{"formula": "orthorhombic Cs₂PdS₂", "sg": "#71", "xc": "DD-r²SCANH with spin-orbit coupling", "calculated energy band gap [eV]": 2.60}